Relaxed structures from a DFT study of interstitial B at the Frank partial of vacancy type in Si (Fd-3m)

They can include metastable forms and reference structures, such as a clean host or a free molecule. Learned potentials proposed many of the starting structures, and made any amorphous part.

The defect in the dipole's cell (BSi616, charge +1), relaxed in r2SCAN:
617
Lattice="21.269 -20.057 -2.2998 19.0102 20.057 1.6686 0 0 15.3992" pbc="T T T"
Si 34.022 -6.041 -0.583
Si 34.032 -3.639 -0.61
Si 36.27 -2.785 -0.619
Si 31.857 -7.075 -0.532
Si 29.375 -3.646 -0.525
Si 20.707 -16.537 -0.351
Si 22.979 -13.417 -0.359
Si 22.992 -11.075 -0.359
Si 29.708 -10.606 -0.437
Si 25.211 -10.242 -0.387
Si 25.201 -7.911 -0.379
Si 27.374 -7.011 -0.418
Si 27.317 -4.715 -0.379
Si 18.621 -1.141 -0.36
Si 18.437 -17.282 -0.347
Si 20.729 -14.19 -0.342
Si 16.195 -13.306 -0.308
Si 16.205 -10.944 -0.296
Si 18.487 -10.325 -0.327
Si 18.508 -8.002 -0.331
Si 20.748 -7.268 -0.347
Si 14.017 -6.877 -0.293
Si 20.751 -4.948 -0.337
Si 14.034 -4.543 -0.326
Si 16.34 -4.168 -0.337
Si 22.944 -4.136 -0.337
Si 23.075 -1.822 -0.269
Si 11.758 -9.708 -0.2
Si 11.725 -7.321 -0.165
B 24.925 -1.106 -0.182
Si 7.351 -6.053 -0.089
Si 24.861 0.886 -0.108
Si 7.386 -3.636 -0.045
Si 9.657 -2.887 -0.048
Si 2.82 -0.385 0.04
Si 7.315 0.438 0.128
Si 27.089 1.42 0.084
Si 9.552 -0.35 0.242
Si 30.777 0.452 1.1
Si 32.98 -0.41 1.185
Si 32.873 -2.854 1.296
Si 13.195 -1.368 1.277
Si 39.7 -0.385 1.298
Si 37.451 0.391 1.27
Si 30.705 -6.354 1.394
Si 30.702 -3.928 1.382
Si 15.475 -1.139 1.44
Si 30.641 2.96 1.359
Si 32.907 3.686 1.355
Si 32.932 6.099 1.398
Si 26.366 -13.271 1.545
Si 26.387 -10.897 1.537
Si 28.572 -9.908 1.504
Si 28.594 -7.526 1.5
Si 26.254 -3.867 1.539
Si 25.945 -1.556 1.506
Si 15.441 1.126 1.536
Si 28.554 7.359 1.47
Si 28.517 9.747 1.509
Si 21.862 -17.293 1.572
Si 24.119 -16.497 1.569
Si 17.317 -14.123 1.609
Si 24.137 -14.135 1.564
Si 19.592 -13.427 1.588
Si 19.614 -11.087 1.594
Si 21.863 -10.327 1.57
Si 15.108 -10.09 1.636
Si 21.877 -7.992 1.576
Si 15.105 -7.746 1.626
Si 17.395 -7.238 1.596
Si 24.095 -7.161 1.554
Si 17.416 -4.94 1.589
Si 24.091 -4.83 1.572
Si 19.633 -4.225 1.587
Si 12.965 -3.652 1.597
Si 19.673 -1.919 1.554
Si 21.831 -1.167 1.588
Si 17.552 1.945 1.61
Si 23.969 4.135 1.637
Si 26.26 4.577 1.637
Si 26.262 6.911 1.605
Si 21.796 10.346 1.647
Si 24.075 10.976 1.61
Si 24.086 13.339 1.621
Si 12.833 -10.639 1.706
Si 21.714 1.137 1.69
Si 23.877 1.847 1.735
Si 17.361 4.224 1.684
Si 12.776 4.419 1.743
Si 19.563 4.997 1.672
Si 19.545 7.306 1.677
Si 14.988 7.806 1.718
Si 21.787 8.022 1.652
Si 15.014 10.167 1.718
Si 17.243 11.039 1.687
Si 17.269 13.393 1.683
Si 19.527 14.179 1.661
Si 19.555 16.531 1.667
Si 21.829 17.287 1.658
Si 8.407 -6.993 1.819
Si 10.654 -6.365 1.784
Si 10.659 -3.947 1.835
Si 12.799 6.796 1.759
Si 10.562 10.582 1.784
Si 3.97 -3.555 1.908
Si 6.241 -2.804 1.897
Si 3.995 2.796 1.943
Si 10.695 3.142 1.935
Si 6.231 3.655 1.937
Si 6.238 6.049 1.914
Si 8.416 7.047 1.884
Si 6.198 -0.39 2.027
Si 27.645 0.068 1.976
Si 3.959 0.403 1.977
Si 10.573 0.676 2.225
Si 29.699 -0.674 2.893
Si 12.617 -0.119 3.144
Si 34.092 0.411 3.137
Si 34.014 -3.647 3.231
Si 36.26 -2.792 3.224
Si 36.322 -0.397 3.188
Si 31.847 -7.07 3.316
Si 34.017 -6.046 3.264
Si 29.568 -3.137 3.272
Si 34.037 2.827 3.261
Si 36.305 3.569 3.254
Si 29.624 3.993 3.317
Si 31.869 7.03 3.339
Si 29.711 -10.612 3.421
Si 27.459 -6.785 3.42
Si 27.479 -4.395 3.436
Si 16.491 -1.898 3.378
Si 29.621 6.408 3.371
Si 18.444 -17.278 3.503
Si 20.715 -16.526 3.499
Si 20.741 -14.174 3.508
Si 22.995 -13.387 3.491
Si 16.184 -13.32 3.541
Si 23.021 -11.033 3.49
Si 18.475 -10.341 3.524
Si 25.248 -10.164 3.463
Si 18.488 -8.022 3.52
Si 25.277 -7.802 3.467
Si 20.725 -7.301 3.505
Si 20.719 -4.992 3.512
Si 14.036 -4.542 3.523
Si 16.342 -4.166 3.514
Si 22.915 -4.219 3.506
Si 18.643 -1.141 3.474
Si 18.556 1.159 3.539
Si 14.232 1.585 3.456
Si 25.176 7.772 3.535
Si 25.166 10.118 3.526
Si 27.44 10.676 3.45
Si 16.194 -10.958 3.554
Si 11.757 -9.708 3.648
Si 14.018 -6.876 3.556
Si 22.773 -1.93 3.562
Si 24.898 -1.148 3.564
Si 20.699 1.927 3.6
Si 27.324 3.661 3.551
Si 13.977 3.869 3.644
Si 20.66 4.234 3.592
Si 16.167 4.819 3.619
Si 22.889 4.921 3.567
Si 16.156 7.147 3.635
Si 22.894 7.231 3.565
Si 18.383 7.991 3.607
Si 18.396 10.325 3.607
Si 20.651 11.088 3.578
Si 13.895 13.267 3.638
Si 20.675 13.43 3.581
Si 16.124 14.135 3.612
Si 22.951 14.138 3.554
Si 16.145 16.5 3.604
Si 18.405 17.293 3.596
Si 11.726 -7.32 3.683
Si 24.836 1.126 3.714
Si 11.666 7.485 3.701
Si 11.699 9.872 3.701
Si 13.873 10.887 3.651
Si 7.35 -6.051 3.759
Si 7.385 -3.634 3.804
Si 9.657 -2.886 3.802
Si 27.115 1.363 3.836
Si 9.559 6.318 3.808
Si 2.82 -0.386 3.889
Si 0.571 0.386 3.863
Si 7.368 2.873 3.865
Si 9.551 3.887 3.855
Si 7.315 0.437 3.979
Si 9.553 -0.35 4.093
Si 30.724 0.366 4.882
Si 32.963 -0.419 5.028
Si 13.205 -1.369 5.124
Si 39.707 -0.385 5.15
Si 37.463 0.393 5.122
Si 30.707 -6.31 5.235
Si 30.719 -3.872 5.204
Si 32.899 -2.856 5.163
Si 30.623 2.913 5.188
Si 32.891 3.661 5.2
Si 32.92 6.08 5.246
Si 28.568 -9.872 5.341
Si 28.6 -7.475 5.337
Si 15.488 -1.139 5.286
Si 28.551 7.367 5.316
Si 21.866 -17.289 5.421
Si 24.122 -16.491 5.417
Si 24.142 -14.126 5.413
Si 19.597 -13.422 5.437
Si 26.368 -13.256 5.391
Si 19.62 -11.082 5.442
Si 26.393 -10.877 5.383
Si 21.873 -10.316 5.419
Si 21.891 -7.983 5.422
Si 17.391 -7.24 5.448
Si 24.116 -7.139 5.4
Si 17.415 -4.941 5.441
Si 24.116 -4.808 5.418
Si 19.634 -4.228 5.44
Si 26.304 -3.861 5.399
Si 12.965 -3.652 5.445
Si 19.63 -1.921 5.427
Si 15.44 1.125 5.385
Si 26.265 6.898 5.449
Si 28.516 9.753 5.356
Si 17.321 -14.121 5.457
Si 15.107 -10.089 5.485
Si 15.102 -7.745 5.476
Si 26.078 -1.566 5.539
Si 21.774 -1.157 5.491
Si 21.706 1.146 5.537
Si 17.548 1.944 5.459
Si 17.364 4.223 5.532
Si 23.957 4.166 5.504
Si 26.259 4.56 5.477
Si 19.566 4.997 5.521
Si 19.546 7.305 5.526
Si 21.79 8.015 5.496
Si 21.797 10.341 5.493
Si 17.244 11.039 5.538
Si 24.074 10.977 5.458
Si 24.086 13.34 5.47
Si 17.268 13.393 5.535
Si 19.527 14.178 5.512
Si 19.555 16.53 5.519
Si 21.829 17.286 5.509
Si 12.833 -10.638 5.554
Si 10.654 -6.363 5.632
Si 23.856 1.889 5.628
Si 12.778 4.418 5.596
Si 12.8 6.796 5.614
Si 14.989 7.807 5.569
Si 15.014 10.168 5.571
Si 10.559 10.585 5.633
Si 8.407 -6.988 5.666
Si 10.659 -3.945 5.684
Si 6.241 -2.805 5.748
Si 8.418 7.043 5.738
Si 3.97 -3.555 5.759
Si 27.689 0.144 5.834
Si 3.958 0.402 5.827
Si 3.996 2.796 5.794
Si 10.697 3.142 5.788
Si 6.231 3.654 5.788
Si 6.239 6.047 5.767
Si 6.198 -0.391 5.878
Si 10.578 0.674 6.076
Si 29.724 -0.651 6.767
Si 36.322 -0.394 7.032
Si 12.623 -0.123 6.994
Si 34.089 0.412 6.976
Si 34.016 -6.035 7.122
Si 34.02 -3.638 7.104
Si 29.59 -3.118 7.132
Si 36.263 -2.788 7.082
Si 34.038 2.827 7.106
Si 36.307 3.572 7.101
Si 29.626 4.002 7.143
Si 31.835 -7.031 7.171
Si 16.477 -1.898 7.24
Si 29.62 6.417 7.21
Si 31.869 7.032 7.186
Si 20.718 -16.523 7.347
Si 22.998 -13.383 7.34
Si 23.026 -11.029 7.339
Si 29.704 -10.582 7.265
Si 25.252 -10.156 7.313
Si 25.286 -7.794 7.317
Si 27.472 -6.785 7.281
Si 27.511 -4.402 7.301
Si 14.236 1.58 7.308
Si 27.438 10.684 7.296
Si 18.447 -17.275 7.35
Si 20.744 -14.171 7.356
Si 16.193 -13.309 7.389
Si 16.201 -10.948 7.402
Si 18.482 -10.334 7.372
Si 18.496 -8.016 7.368
Si 20.735 -7.295 7.351
Si 14.016 -6.875 7.405
Si 20.733 -4.987 7.361
Si 14.033 -4.541 7.372
Si 16.338 -4.166 7.363
Si 22.937 -4.217 7.359
Si 22.783 -1.933 7.426
Si 18.625 -1.141 7.35
Si 18.548 1.16 7.39
Si 27.328 3.684 7.406
Si 20.658 4.236 7.445
Si 22.882 4.938 7.435
Si 22.89 7.243 7.422
Si 25.175 7.77 7.378
Si 25.167 10.117 7.372
Si 20.655 11.083 7.427
Si 20.676 13.427 7.43
Si 22.951 14.137 7.404
Si 18.399 17.293 7.444
Si 11.757 -9.704 7.496
Si 11.725 -7.318 7.532
Si 24.896 -1.126 7.498
Si 20.691 1.927 7.45
Si 13.981 3.864 7.493
Si 16.17 4.817 7.469
Si 16.159 7.145 7.485
Si 18.386 7.989 7.457
Si 18.398 10.323 7.457
Si 13.871 10.891 7.502
Si 13.888 13.271 7.492
Si 16.12 14.135 7.463
Si 16.135 16.499 7.453
Si 7.351 -6.053 7.611
Si 24.85 1.144 7.58
Si 11.664 7.492 7.552
Si 11.695 9.883 7.554
Si 7.386 -3.636 7.655
Si 9.658 -2.887 7.652
Si 2.821 -0.385 7.741
Si 0.575 0.389 7.714
Si 27.124 1.392 7.705
Si 7.368 2.873 7.716
Si 9.551 3.888 7.707
Si 9.56 6.32 7.662
Si 7.315 0.437 7.829
Si 9.553 -0.352 7.942
Si 30.76 0.449 8.701
Si 32.972 -0.401 8.877
Si 32.873 -2.84 9.023
Si 13.202 -1.37 8.98
Si 39.705 -0.383 8.998
Si 37.459 0.396 8.97
Si 30.64 2.962 9.013
Si 32.908 3.683 9.045
Si 30.693 -6.282 9.1
Si 30.673 -3.826 9.119
Si 15.483 -1.14 9.149
Si 32.93 6.096 9.094
Si 26.368 -13.255 9.241
Si 26.392 -10.875 9.234
Si 28.567 -9.865 9.198
Si 28.599 -7.467 9.206
Si 15.442 1.125 9.24
Si 28.547 7.385 9.152
Si 28.513 9.764 9.2
Si 21.864 -17.288 9.271
Si 24.121 -16.491 9.267
Si 17.326 -14.113 9.306
Si 24.141 -14.125 9.262
Si 19.601 -13.417 9.285
Si 19.624 -11.077 9.291
Si 21.876 -10.313 9.268
Si 15.112 -10.083 9.333
Si 21.896 -7.978 9.271
Si 15.105 -7.74 9.325
Si 17.396 -7.236 9.295
Si 24.121 -7.135 9.251
Si 17.416 -4.938 9.287
Si 24.133 -4.803 9.278
Si 19.636 -4.226 9.286
Si 26.327 -3.857 9.261
Si 12.965 -3.653 9.297
Si 19.649 -1.919 9.289
Si 17.552 1.943 9.317
Si 26.257 4.578 9.329
Si 26.262 6.912 9.297
Si 21.798 10.341 9.348
Si 24.076 10.975 9.308
Si 24.087 13.338 9.32
Si 12.836 -10.628 9.402
Si 21.801 -1.159 9.363
Si 21.699 1.144 9.384
Si 17.363 4.222 9.385
Si 23.958 4.166 9.365
Si 12.779 4.414 9.441
Si 19.566 4.996 9.376
Si 19.547 7.305 9.378
Si 14.99 7.807 9.417
Si 21.79 8.016 9.356
Si 15.015 10.169 9.419
Si 17.244 11.039 9.387
Si 17.268 13.393 9.384
Si 19.526 14.178 9.36
Si 19.551 16.531 9.367
Si 21.826 17.287 9.358
Si 8.408 -6.993 9.52
Si 10.654 -6.365 9.483
Si 10.659 -3.947 9.535
Si 26.105 -1.565 9.456
Si 23.846 1.886 9.486
Si 12.803 6.79 9.457
Si 10.553 10.613 9.481
Si 3.969 -3.555 9.607
Si 6.241 -2.805 9.597
Si 3.997 2.8 9.643
Si 10.698 3.138 9.635
Si 6.231 3.661 9.636
Si 6.239 6.057 9.614
Si 8.415 7.063 9.583
Si 6.198 -0.392 9.727
Si 27.72 0.153 9.682
Si 3.96 0.405 9.677
Si 10.573 0.674 9.924
Si 29.788 -0.559 10.575
Si 12.616 -0.12 10.844
Si 34.095 0.419 10.831
Si 36.257 -2.787 10.933
Si 36.323 -0.392 10.883
Si 36.314 3.578 10.948
Si 31.85 -7.079 10.989
Si 34.013 -6.036 10.97
Si 34.007 -3.631 10.953
Si 34.048 2.84 10.953
Si 29.624 4.058 10.96
Si 29.615 6.452 11.047
Si 31.873 7.045 11.033
Si 29.71 -10.612 11.102
Si 27.456 -6.775 11.148
Si 29.538 -3.01 11.121
Si 16.493 -1.897 11.095
Si 18.442 -17.274 11.202
Si 20.714 -16.524 11.198
Si 20.741 -14.173 11.207
Si 22.995 -13.386 11.19
Si 16.208 -13.288 11.238
Si 23.022 -11.032 11.19
Si 18.488 -10.326 11.22
Si 25.248 -10.162 11.164
Si 18.499 -8.009 11.217
Si 25.278 -7.799 11.172
Si 20.735 -7.291 11.199
Si 20.729 -4.982 11.207
Si 14.037 -4.541 11.223
Si 27.489 -4.381 11.203
Si 16.344 -4.166 11.214
Si 22.927 -4.214 11.206
Si 18.645 -1.142 11.213
Si 18.562 1.16 11.245
Si 14.231 1.583 11.159
Si 25.177 7.772 11.233
Si 25.167 10.118 11.225
Si 27.441 10.676 11.152
Si 16.21 -10.934 11.251
Si 11.759 -9.706 11.348
Si 14.019 -6.875 11.257
Si 22.828 -1.923 11.304
Si 20.707 1.925 11.311
Si 27.331 3.711 11.255
Si 13.978 3.868 11.343
Si 20.66 4.234 11.298
Si 16.167 4.819 11.319
Si 22.888 4.925 11.301
Si 16.157 7.147 11.334
Si 22.894 7.234 11.279
Si 18.385 7.991 11.308
Si 18.397 10.325 11.307
Si 20.652 11.088 11.277
Si 13.89 13.271 11.342
Si 20.675 13.43 11.28
Si 16.121 14.136 11.313
Si 22.951 14.137 11.254
Si 16.138 16.501 11.308
Si 18.401 17.295 11.296
Si 11.726 -7.319 11.383
Si 24.967 -1.153 11.446
Si 24.819 1.124 11.44
Si 11.667 7.486 11.391
Si 11.699 9.873 11.386
Si 13.872 10.891 11.35
Si 7.351 -6.054 11.461
Si 7.386 -3.636 11.504
Si 9.657 -2.887 11.502
Si 27.08 1.423 11.51
Si 9.56 6.318 11.5
Si 2.819 -0.385 11.589
Si 0.572 0.39 11.564
Si 7.368 2.872 11.562
Si 9.551 3.888 11.55
Si 7.315 0.437 11.677
Si 9.552 -0.351 11.792
Si 30.812 0.672 12.429
Si 32.942 -0.38 12.722
Si 13.194 -1.369 12.825
Si 39.703 -0.383 12.849
Si 37.457 0.397 12.821
Si 30.683 3.082 12.819
Si 30.722 -6.401 12.929
Si 30.736 -4.001 12.926
Si 32.862 -2.849 12.886
Si 32.948 3.736 12.89
Si 32.95 6.132 12.945
Si 28.569 -9.913 13.034
Si 28.59 -7.536 13.038
Si 15.474 -1.14 12.99
Si 28.553 7.365 13.019
Si 21.861 -17.293 13.121
Si 24.119 -16.498 13.116
Si 24.136 -14.136 13.111
Si 19.595 -13.424 13.137
Si 26.365 -13.273 13.087
Si 19.617 -11.084 13.141
Si 26.385 -10.901 13.079
Si 21.865 -10.324 13.119
Si 21.881 -7.989 13.121
Si 17.399 -7.234 13.147
Si 24.099 -7.159 13.101
Si 17.421 -4.936 13.139
Si 24.084 -4.827 13.135
Si 19.641 -4.221 13.139
Si 26.245 -3.852 13.145
Si 12.964 -3.653 13.146
Si 19.683 -1.915 13.148
Si 15.44 1.125 13.087
Si 28.518 9.752 13.059
Si 17.321 -14.116 13.157
Si 15.111 -10.085 13.186
Si 15.107 -7.742 13.177
Si 21.732 1.138 13.239
Si 17.55 1.945 13.163
Si 23.966 4.137 13.229
Si 17.361 4.224 13.233
Si 26.259 4.575 13.189
Si 19.564 4.996 13.225
Si 26.263 6.91 13.152
Si 19.546 7.305 13.227
Si 21.788 8.023 13.202
Si 21.796 10.347 13.196
Si 17.243 11.04 13.237
Si 24.075 10.976 13.159
Si 24.087 13.339 13.17
Si 17.268 13.393 13.233
Si 19.527 14.179 13.21
Si 19.555 16.532 13.216
Si 21.829 17.287 13.208
Si 12.834 -10.633 13.256
Si 10.654 -6.366 13.334
Si 21.845 -1.168 13.251
Si 12.776 4.42 13.292
Si 12.799 6.797 13.307
Si 14.988 7.807 13.267
Si 15.014 10.168 13.268
Si 10.561 10.58 13.315
Si 8.408 -6.993 13.37
Si 10.659 -3.947 13.385
Si 6.242 -2.805 13.447
Si 28.786 -1.942 13.437
Si 23.894 1.851 13.395
Si 8.417 7.043 13.426
Si 3.97 -3.555 13.457
Si 27.668 0.327 13.542
Si 3.958 0.402 13.526
Si 3.995 2.796 13.491
Si 10.695 3.143 13.484
Si 6.231 3.654 13.483
Si 6.239 6.047 13.459
Si 26.011 -1.525 13.56
Si 6.198 -0.391 13.577
Si 10.573 0.677 13.774
Si 29.869 -0.144 14.335
Si 36.311 -0.39 14.731
Si 12.617 -0.119 14.693
Si 34.077 0.425 14.673
Si 34.034 2.843 14.808
Si 36.305 3.575 14.802
Si 29.637 3.989 14.85
Si 16.474 -1.899 14.934
Si 29.625 6.405 14.918
Si 31.872 7.038 14.889
Si 14.232 1.584 15.007
Si 27.442 10.675 15.002
Si 18.56 1.161 15.089
Si 27.326 3.696 15.114
Si 20.659 4.232 15.145
Si 22.882 4.941 15.135
Si 22.891 7.246 15.122
Si 25.176 7.773 15.085
Si 25.167 10.118 15.076
Si 20.652 11.088 15.127
Si 20.675 13.431 15.13
Si 22.951 14.138 15.104
Si 18.403 17.295 15.144
Si 20.708 1.922 15.151
Si 13.976 3.868 15.192
Si 16.166 4.819 15.168
Si 16.156 7.147 15.184
Si 11.664 7.49 15.246
Si 18.384 7.991 15.157
Si 11.695 9.879 15.242
Si 18.397 10.325 15.156
Si 13.871 10.889 15.199
Si 13.892 13.268 15.187
Si 16.122 14.136 15.162
Si 16.141 16.501 15.153
Si 0.571 0.387 15.413
Si 7.367 2.873 15.413
Si 9.55 3.889 15.403
Si 9.558 6.32 15.354
